Simulation summary

compound; symmetry; functional; K0 [GPa]
Lu2CoGa8; P4/mmm; DFT (r2SCAN); 90
BaSrP2O7; Pnma; DFT (r2SCAN); 62